First-principles data

According to optB88-vdW, Ta4Nb2C3 in P3m1 has a density of states N(E) averaged over approximately EF ± 0.4 eV of 0.342 states/eV per atom. According to DFT-PBEsol, the Re_In defect in NaCl-type InAs (substituted fraction x = 1/16) (remark: doubtful) has a density of states N(E) averaged over approximately EF ± 0.4 eV of 0.457 states/eV per atom. At the MS1 level, the N_C defect in Zr4RuAlC2 in #187 (substituted fraction x = 1/8) (remark: doubtful: it includes the strain energy of another functional's geometry) shows a substitution energy E_sub of -1.94 eV. At the DFT-PBEsol level, TiGeO4 in #12 shows a calculated lowest direct band-gap energy E_dir of 3.116 eV. According to DFT-r2SCAN, a (110)-oriented Sc2In3 surface in #83 (d_slab = 10.0 Å) has a ⟨dNN⟩ of 3.004 Å, a slab thickness between the outermost nuclei of 9.035 Å and a shortest interatomic distance d_min of 2.968 Å. At the r2SCAN+rVV10 level, the V_Ge^{×} defect (site 2 of 7) in SiGe in #1 (28-atom host supercell, Ge-rich regime) (remark: doubtful: it includes the strain energy of another functional's geometry) shows a formation energy E_f of 3.38 eV. According to DFT-r2SCAN, the (100) surface of In4GaN5 in Imm2 (5.2 Å film) has a VBM depth below vacuum of 5.24 eV. According to DFT-r2SCAN, the Sr_W defect in WRh3 in #194 (substituted fraction x = 1/6) has an a-axis length of 5.499 Å, a unit cell dimension c of 4.414 Å, a mean dopant–neighbour distance over the 12 closest atoms of 2.826 Å and a change in cell volume per atom of 2.919 %.